First-principles data

HSE06 run on IrAl3 (P6_3/mmc), Pd_Ir, dopant: Pd, 25% finished: density of states within about 0.4 eV of the Fermi level = 0.196 states/eV per atom
r2SCAN run on Rh6NiAl5 (Cmmm), Sn substituting for Al (site 1 of 3), 1 in 15 finished: density of states within about 0.4 eV of the Fermi level = 0.347 states/eV per atom, spin polarisation near the Fermi level = -39.73 %, net spin moment of the cell = 4.161 μB, largest spin moment on one atom = 1.006 μB
HISS run on Ag2Cu (P3m1), Li substituting for Ag (site 6 of 6), 1 in 24 finished: density of states within about 0.4 eV of the Fermi level = 0.219 states/eV per atom
r2SCAN run on Mo2Cr (P-3m1) finished: density of states within about 0.4 eV of the Fermi level = 0.705 states/eV per atom